Ga2ZrCl6 (P2_1/c, no. 14); r²SCAN+rVV10 shifted to the HSE06 gap; refractive index at 589 nm (along b) 2.13; refractive index at 589 nm (nearly perpendicular to the ab plane) 2.15; refractive index at 589 nm (at 6° from a) 2.19
Li2Mg3F8 (Cmce, no. 64); r²SCAN shifted to the HSE06 gap; refractive index at 589 nm (along a) 1.36; refractive index at 589 nm (along b) 1.35; refractive index at 589 nm (along c) 1.35
KNaPaTe3 (P21/m); r²SCAN+rVV10 shifted to the HSE06 gap; refractive index at 589 nm (at 36° from a) 2.43; refractive index at 589 nm (at 42° from b) 2.64; refractive index at 589 nm (at 48° from b) 2.69
FrNaF2 (P4/nmm); r²SCAN shifted to the HSE06 gap+SOC; refractive index at 589 nm (across c) 1.53; refractive index at 589 nm (along c) 1.54
Ca3Er2PuN6 (C2/m, no. 12); r²SCAN shifted to the HSE06 gap; refractive index at 589 nm (nearly perpendicular to the ab plane) 2.66; refractive index at 589 nm (along b) 2.89; refractive index at 589 nm (at 5° from a) 3.05
K2PaI2Br4 (C2/m); r²SCAN+rVV10 shifted to the HSE06 gap; refractive index at 589 nm (along b) 1.79; refractive index at 589 nm (at 9° from c) 1.79; refractive index at 589 nm (nearly perpendicular to the bc plane) 1.84
C28H29ClCuN3O4 (P1, no. 1); r²SCAN+rVV10 shifted to the HSE06 gap; refractive index at 589 nm (at 28° from a) 1.71; refractive index at 589 nm (at 17° from c) 1.82; refractive index at 589 nm (at 41° from b) 1.86
Mn(H2SO4)2(HSO4)2 (P2_1/c, no. 14); r²SCAN+U+rVV10 shifted to the HSE06 gap; refractive index at 589 nm (at 47° from c) 1.55; refractive index at 589 nm (along b) 1.59; refractive index at 589 nm (at 32° from a) 1.61
Ga4Al2O9 (P-3c1, no. 165); r²SCAN shifted to the HSE06 gap; refractive index at 589 nm (across c) 1.88; refractive index at 589 nm (along c) 1.85
Tl2DyHoSe4 (P2/m, no. 10); r²SCAN+rVV10 shifted to the HSE06 gap; refractive index at 589 nm (along b) 2.93; refractive index at 589 nm (along a) 2.93; refractive index at 589 nm (perpendicular to the ab plane) 3.06
Tl2SrZrSe4 (P2/m); r²SCAN shifted to the HSE06 gap+SOC; refractive index at 589 nm (nearly perpendicular to the bc plane) 3.27; refractive index at 589 nm (along b) 3.49; refractive index at 589 nm (at 4° from c) 4.35
Lu(CO3)(OH) (P2_12_12_1, no. 19); r²SCAN shifted to the HSE06 gap; refractive index at 589 nm (along a) 1.79; refractive index at 589 nm (along b) 1.73; refractive index at 589 nm (along c) 1.78
Pb2ThCl8 (Cm, no. 8); r²SCAN+rVV10 shifted to the HSE06 gap; refractive index at 589 nm (perpendicular to the ab plane) 2.01; refractive index at 589 nm (along a) 2.13; refractive index at 589 nm (along b) 2.20
MgMnSe2 (P-4m2, no. 115); r²SCAN+rVV10 shifted to the HSE06 gap; refractive index at 589 nm (across c) 2.37; refractive index at 589 nm (along c) 2.32
C9H12N4O (P-1); r²SCAN+rVV10 shifted to the HSE06 gap; refractive index at 589 nm (at 19° from c) 1.55; refractive index at 589 nm (at 20° from b) 1.82; refractive index at 589 nm (nearly perpendicular to the bc plane) 1.90
hexagonal Na3P (P63/mmc); r²SCAN shifted to the HSE06 gap; refractive index at 589 nm (across c) 2.83; refractive index at 589 nm (along c) 3.06
SrPdWO6 (P312, no. 149); r²SCAN shifted to the HSE06 gap; refractive index at 589 nm (across c) 2.48; refractive index at 589 nm (along c) 2.16
Ca2Cu2HfS5 (C2/m, no. 12); r²SCAN shifted to the HSE06 gap; refractive index at 589 nm (at 12° from a) 2.70; refractive index at 589 nm (along b) 2.94; refractive index at 589 nm (at 15° from c) 2.94
CsTl2PuI6 (P1, no. 1); r²SCAN+rVV10 shifted to the HSE06 gap; refractive index at 589 nm (at 38° from c) 2.01; refractive index at 589 nm (at 45° from b) 2.02; refractive index at 589 nm (at 31° from a) 2.02
C5H6N2O2S (P-1); r²SCAN+rVV10 shifted to the HSE06 gap; refractive index at 589 nm (at 41° from a) 1.57; refractive index at 589 nm (at 34° from c) 1.87; refractive index at 589 nm (at 44° from b) 1.92
LaAg5S4 (C2/m); r²SCAN shifted to the HSE06 gap; refractive index at 589 nm (at 27° from a) 2.84; refractive index at 589 nm (at 53° from c) 2.93; refractive index at 589 nm (along b) 2.93
TiSi2O6 (C2/c); r²SCAN shifted to the HSE06 gap; refractive index at 589 nm (at 4° from c) 1.78; refractive index at 589 nm (along b) 1.84; refractive index at 589 nm (nearly perpendicular to the bc plane) 1.88
Mn2VF8 (I-42m, no. 121); r²SCAN+U shifted to the HSE06 gap; refractive index at 589 nm (across c) 3.05; refractive index at 589 nm (along c) 2.54
Na3TcBr7 (Cm); r²SCAN+rVV10 shifted to the HSE06 gap; refractive index at 589 nm (at 16° from c) 2.18; refractive index at 589 nm (along b) 2.26; refractive index at 589 nm (at 31° from a) 2.41